We ran PBEsol on a kink in the step along [1-11] on the (110) surface of W (Im-3m) (unreconstructed, from the vicinal (17 14 -5) surface with kinks 11.8 Å apart and terraces 9.2 Å wide) (remark: not checked against measurements; depends on the convention for the step's length, here its perpendicular projection) and found that its kink formation energy (of one of its two sorts of kink) is 313 meV.